Simulation summary

According to r2SCAN+U shifted to the HSE06 gap, Sr2Cr3O8 in P-1 has a calculated offset of the absorption onset above the band gap of 0.00 eV, an energy at which direct absorption first reaches 10 per micrometre of 2.38 eV, an optical absorption coefficient for vertical transitions at a wavelength of 589 nm of 0.00 per μm and a limiting efficiency of a 0.5-micrometre-thick solar cell based on the direct absorption spectrum of 19.8 %.
According to r2SCAN+rVV10 shifted to the HSE06 gap, NaSr2Cd2Sb3 in Pnma has a calculated offset of the absorption onset above the band gap of 0.30 eV, an energy at which direct absorption first reaches 10 per micrometre of 1.73 eV, an optical absorption coefficient for vertical transitions at a wavelength of 589 nm of 15 per μm and a limiting efficiency of a 0.5-micrometre-thick solar cell based on the direct absorption spectrum of 19.3 %.
According to r2SCAN shifted to the HSE06 gap, CaCu2SiSe4 in I-42m has a calculated offset of the absorption onset above the band gap of 0.34 eV, an energy at which direct absorption first reaches 10 per micrometre of 3.30 eV, an optical absorption coefficient for vertical transitions at a wavelength of 589 nm of 0.00 per μm and a limiting efficiency of a 0.5-micrometre-thick solar cell based on the direct absorption spectrum of 9.1 %.
According to r2SCAN shifted to the HSE06 gap, Rb2RhBr2F4 in I4/mmm has a calculated offset of the absorption onset above the band gap of 1.86 eV, an energy at which direct absorption first reaches 10 per micrometre of 3.87 eV, an optical absorption coefficient for vertical transitions at a wavelength of 589 nm of 0.50 per μm and a limiting efficiency of a 0.5-micrometre-thick solar cell based on the direct absorption spectrum of 6.0 %.
At the r2SCAN+U shifted to the HSE06 gap level, CoV3(PO4)4 in P1 shows a calculated offset of the absorption onset above the band gap of 0.18 eV, an energy at which direct absorption first reaches 10 per micrometre of 1.84 eV, an optical absorption coefficient for vertical transitions at a wavelength of 589 nm of 8.4 per μm and a limiting efficiency of a 0.5-micrometre-thick solar cell based on the direct absorption spectrum of 24.0 %.
According to r2SCAN+rVV10 shifted to the HSE06 gap, thallium selenoiodide (Tl6SeI4) in P4/mnc has a calculated offset of the absorption onset above the band gap of 0.09 eV, an energy at which direct absorption first reaches 10 per micrometre of 2.81 eV, an optical absorption coefficient for vertical transitions at a wavelength of 589 nm of 1.5 per μm and a limiting efficiency of a 0.5-micrometre-thick solar cell based on the direct absorption spectrum of 20.5 %.
According to r2SCAN shifted to the HSE06 gap, cesium hexafluoroosmate(IV) (Cs2OsF6) in I4/mmm has a calculated offset of the absorption onset above the band gap of 1.44 eV, an energy at which direct absorption first reaches 10 per micrometre of 7.00 eV, an optical absorption coefficient for vertical transitions at a wavelength of 589 nm of 0.00 per μm and a limiting efficiency of a 0.5-micrometre-thick solar cell based on the direct absorption spectrum of 0.2 %.
At the r2SCAN+rVV10 shifted to the HSE06 gap level, TaS2Br2 in P-1 shows a calculated offset of the absorption onset above the band gap of 0.22 eV, an energy at which direct absorption first reaches 10 per micrometre of 4.00 eV, an optical absorption coefficient for vertical transitions at a wavelength of 589 nm of 0.00 per μm and a limiting efficiency of a 0.5-micrometre-thick solar cell based on the direct absorption spectrum of 8.9 %.
According to r2SCAN shifted to the HSE06 gap, RbHgClF2 in P4/mmm has a calculated offset of the absorption onset above the band gap of 2.13 eV, an energy at which direct absorption first reaches 10 per micrometre of 4.49 eV, an optical absorption coefficient for vertical transitions at a wavelength of 589 nm of 0.00 per μm and a limiting efficiency of a 0.5-micrometre-thick solar cell based on the direct absorption spectrum of 0.1 %.
At the r2SCAN shifted to the HSE06 gap level, Ba3BN3 in P4/mmm shows a calculated offset of the absorption onset above the band gap of 0.06 eV, an energy at which direct absorption first reaches 10 per micrometre of 3.06 eV, an optical absorption coefficient for vertical transitions at a wavelength of 589 nm of 3.4 per μm and a limiting efficiency of a 0.5-micrometre-thick solar cell based on the direct absorption spectrum of 30.1 %.
According to r2SCAN shifted to the HSE06 gap, terbium disulfide (TbS2) in P21/c (remark: 4f levels left out) has a calculated offset of the absorption onset above the band gap of 1.62 eV, an energy at which direct absorption first reaches 10 per micrometre of 2.81 eV, an optical absorption coefficient for vertical transitions at a wavelength of 589 nm of 0.064 per μm and a limiting efficiency of a 0.5-micrometre-thick solar cell based on the direct absorption spectrum of 3.9 %.
At the r2SCAN+U+rVV10 shifted to the HSE06 gap level, AgMnF4·4H2O in P21/m shows a calculated offset of the absorption onset above the band gap of 1.10 eV, an energy at which direct absorption first reaches 10 per micrometre of 5.72 eV, an optical absorption coefficient for vertical transitions at a wavelength of 589 nm of 0.25 per μm and a limiting efficiency of a 0.5-micrometre-thick solar cell based on the direct absorption spectrum of 8.1 %.
According to r2SCAN shifted to the HSE06 gap, SrIr2As2 in P3221 has a calculated offset of the absorption onset above the band gap of 0.04 eV, an energy at which direct absorption first reaches 10 per micrometre of 0.64 eV, an optical absorption coefficient for vertical transitions at a wavelength of 589 nm of 63 per μm and a limiting efficiency of a 0.5-micrometre-thick solar cell based on the direct absorption spectrum of 13.3 %.
At the r2SCAN+rVV10 shifted to the HSE06 gap level, SbI3Br2Cl6 in P-1 shows a calculated offset of the absorption onset above the band gap of 0.10 eV, an energy at which direct absorption first reaches 10 per micrometre of 2.80 eV, an optical absorption coefficient for vertical transitions at a wavelength of 589 nm of 0.00 per μm and a limiting efficiency of a 0.5-micrometre-thick solar cell based on the direct absorption spectrum of 15.6 %.
According to r2SCAN+U shifted to the HSE06 gap, NiSb3(PO4)6 in R3 has a calculated offset of the absorption onset above the band gap of 0.02 eV, an energy at which direct absorption first reaches 10 per micrometre of 2.73 eV, an optical absorption coefficient for vertical transitions at a wavelength of 589 nm of 0.00 per μm and a limiting efficiency of a 0.5-micrometre-thick solar cell based on the direct absorption spectrum of 10.8 %.
At the r2SCAN+rVV10 shifted to the HSE06 gap level, CsRbSeS in P3m1 shows a calculated offset of the absorption onset above the band gap of 0.57 eV, an energy at which direct absorption first reaches 10 per micrometre of 3.91 eV, an optical absorption coefficient for vertical transitions at a wavelength of 589 nm of 0.00 per μm and a limiting efficiency of a 0.5-micrometre-thick solar cell based on the direct absorption spectrum of 5.5 %.
At the r2SCAN shifted to the HSE06 gap level, NdMnPO in P4/nmm (remark: 4f levels left out) shows a calculated offset of the absorption onset above the band gap of 0.15 eV, an energy at which direct absorption first reaches 10 per micrometre of 2.42 eV, an optical absorption coefficient for vertical transitions at a wavelength of 589 nm of 7.2 per μm and a limiting efficiency of a 0.5-micrometre-thick solar cell based on the direct absorption spectrum of 23.0 %.
At the r2SCAN shifted to the HSE06 gap level, copper(I) nitrate (CuNO3) in R-3c shows a calculated offset of the absorption onset above the band gap of 0.09 eV, an energy at which direct absorption first reaches 10 per micrometre of 1.84 eV, an optical absorption coefficient for vertical transitions at a wavelength of 589 nm of 29 per μm and a limiting efficiency of a 0.5-micrometre-thick solar cell based on the direct absorption spectrum of 27.8 %.
At the r2SCAN+U+rVV10 shifted to the HSE06 gap level, SrMnCl5 in C2/c shows a calculated offset of the absorption onset above the band gap of 0.07 eV, an energy at which direct absorption first reaches 10 per micrometre of 2.94 eV, an optical absorption coefficient for vertical transitions at a wavelength of 589 nm of 0.00 per μm and a limiting efficiency of a 0.5-micrometre-thick solar cell based on the direct absorption spectrum of 13.1 %.
According to r2SCAN+U+rVV10 shifted to the HSE06 gap, KAgCoCl6 in C2 has a calculated offset of the absorption onset above the band gap of 0.20 eV, an energy at which direct absorption first reaches 10 per micrometre of 1.96 eV, an optical absorption coefficient for vertical transitions at a wavelength of 589 nm of 20 per μm and a limiting efficiency of a 0.5-micrometre-thick solar cell based on the direct absorption spectrum of 28.8 %.
At the r2SCAN+rVV10 shifted to the HSE06 gap level, Sn2Te3 in Pnma shows a calculated offset of the absorption onset above the band gap of 0.20 eV, an energy at which direct absorption first reaches 10 per micrometre of 1.25 eV, an optical absorption coefficient for vertical transitions at a wavelength of 589 nm of 69 per μm and a limiting efficiency of a 0.5-micrometre-thick solar cell based on the direct absorption spectrum of 10.6 %.
At the r2SCAN+rVV10 shifted to the HSE06 gap level, Cs4Cu2BiAs in Amm2 shows a calculated offset of the absorption onset above the band gap of 0.22 eV, an energy at which direct absorption first reaches 10 per micrometre of 2.07 eV, an optical absorption coefficient for vertical transitions at a wavelength of 589 nm of 12 per μm and a limiting efficiency of a 0.5-micrometre-thick solar cell based on the direct absorption spectrum of 23.4 %.
At the r2SCAN+rVV10 shifted to the HSE06 gap level, C16H11N3O2 in P-1 shows a calculated offset of the absorption onset above the band gap of 0.79 eV, an energy at which direct absorption first reaches 10 per micrometre of 3.22 eV, an optical absorption coefficient for vertical transitions at a wavelength of 589 nm of 0.43 per μm and a limiting efficiency of a 0.5-micrometre-thick solar cell based on the direct absorption spectrum of 9.2 %.
At the r2SCAN+rVV10 shifted to the HSE06 gap level, Li3Sc2PuTe6 in C2/m shows a calculated offset of the absorption onset above the band gap of 0.25 eV, an energy at which direct absorption first reaches 10 per micrometre of 2.15 eV, an optical absorption coefficient for vertical transitions at a wavelength of 589 nm of 8.1 per μm and a limiting efficiency of a 0.5-micrometre-thick solar cell based on the direct absorption spectrum of 26.9 %.
At the r2SCAN+rVV10 shifted to the HSE06 gap level, Sc2I2Cl in C2/m shows a calculated offset of the absorption onset above the band gap of 0.34 eV, an energy at which direct absorption first reaches 10 per micrometre of 1.49 eV, an optical absorption coefficient for vertical transitions at a wavelength of 589 nm of 16 per μm and a limiting efficiency of a 0.5-micrometre-thick solar cell based on the direct absorption spectrum of 22.8 %.
According to r2SCAN+rVV10 shifted to the HSE06 gap, PdSe2S4Br2 in P-1 has a calculated offset of the absorption onset above the band gap of 0.21 eV, an energy at which direct absorption first reaches 10 per micrometre of 2.89 eV, an optical absorption coefficient for vertical transitions at a wavelength of 589 nm of 0.00 per μm and a limiting efficiency of a 0.5-micrometre-thick solar cell based on the direct absorption spectrum of 15.7 %.
According to r2SCAN+rVV10 shifted to the HSE06 gap, C12H7CuN6O2 in P21 has a calculated offset of the absorption onset above the band gap of 0.12 eV, an energy at which direct absorption first reaches 10 per micrometre of 2.47 eV, an optical absorption coefficient for vertical transitions at a wavelength of 589 nm of 0.00 per μm and a limiting efficiency of a 0.5-micrometre-thick solar cell based on the direct absorption spectrum of 12.3 %.
At the r2SCAN shifted to the HSE06 gap level, CuNbO3 in P-1 shows a calculated offset of the absorption onset above the band gap of 0.21 eV, an energy at which direct absorption first reaches 10 per micrometre of 2.61 eV, an optical absorption coefficient for vertical transitions at a wavelength of 589 nm of 0.00 per μm and a limiting efficiency of a 0.5-micrometre-thick solar cell based on the direct absorption spectrum of 10.5 %.
According to r2SCAN shifted to the HSE06 gap, CsNaAgF6 in C2 has a calculated offset of the absorption onset above the band gap of 0.02 eV, an energy at which direct absorption first reaches 10 per micrometre of 3.66 eV, an optical absorption coefficient for vertical transitions at a wavelength of 589 nm of 0.00 per μm and a limiting efficiency of a 0.5-micrometre-thick solar cell based on the direct absorption spectrum of 4.3 %.
At the r2SCAN shifted to the HSE06 gap level, BaIr4In2Sn4 in I-42m shows a calculated offset of the absorption onset above the band gap of 0.24 eV, an energy at which direct absorption first reaches 10 per micrometre of 1.12 eV, an optical absorption coefficient for vertical transitions at a wavelength of 589 nm of 36 per μm and a limiting efficiency of a 0.5-micrometre-thick solar cell based on the direct absorption spectrum of 8.8 %.
According to r2SCAN+U shifted to the HSE06 gap, SrCa7Mn7TiO24 in R3m has a calculated offset of the absorption onset above the band gap of 0.60 eV, an energy at which direct absorption first reaches 10 per micrometre of 2.71 eV, an optical absorption coefficient for vertical transitions at a wavelength of 589 nm of 0.0051 per μm and a limiting efficiency of a 0.5-micrometre-thick solar cell based on the direct absorption spectrum of 8.8 %.
At the r2SCAN+rVV10 shifted to the HSE06 gap level, 2H-gallium antimonide shows a calculated offset of the absorption onset above the band gap of 0.25 eV, an energy at which direct absorption first reaches 10 per micrometre of 2.12 eV, an optical absorption coefficient for vertical transitions at a wavelength of 589 nm of 8.7 per μm and a limiting efficiency of a 0.5-micrometre-thick solar cell based on the direct absorption spectrum of 20.2 %.